Simulation summary

crystal; symmetry; system; functional; result
PtGa; P213; electrons; HSE06 + SOC; "900 K Seebeck coefficient when doped to 1e+18 carriers per cubic centimeter 38 μV/K; 900 K Seebeck coefficient when doped to 1e+19 carriers per cubic centimeter 38 μV/K; 900 K Seebeck coefficient when doped to 1e+20 carriers per cubic centimeter 37 μV/K; 900 K Seebeck coefficient when doped to 1e+21 carriers per cubic centimeter 22 μV/K"
zinc-blende ZnS; F-43m; holes; r2SCAN + SOC; "900 K Seebeck coefficient when doped to 1e+18 carriers per cubic centimeter 740 μV/K; 900 K Seebeck coefficient when doped to 1e+19 carriers per cubic centimeter 542 μV/K; 900 K Seebeck coefficient when doped to 1e+20 carriers per cubic centimeter 345 μV/K; 900 K Seebeck coefficient when doped to 1e+21 carriers per cubic centimeter 162 μV/K"
MoSeS; P-3m1; n-type carriers; HSE06 + SOC; "900 K Seebeck coefficient when doped to 1e+18 carriers per cubic centimeter -748 μV/K; 900 K Seebeck coefficient when doped to 1e+19 carriers per cubic centimeter -559 μV/K; 900 K Seebeck coefficient when doped to 1e+20 carriers per cubic centimeter -362 μV/K; 900 K Seebeck coefficient when doped to 1e+21 carriers per cubic centimeter -175 μV/K"
BaSrGeO4; P2_12_12_1; n-type carriers; HSE06 + SOC; "900 K Seebeck coefficient when doped to 1e+18 carriers per cubic centimeter -517 μV/K; 900 K Seebeck coefficient when doped to 1e+19 carriers per cubic centimeter -321 μV/K; 900 K Seebeck coefficient when doped to 1e+20 carriers per cubic centimeter -143 μV/K"